Cu3HgMnSbO6 (space group C2), start: r²SCAN+U; G₀W₀@r2SCAN+U with spin-orbit coupling; exchange splitting of the conduction band minimum from G0W0 on top of r2SCAN+U including spin-orbit coupling 0.00 eV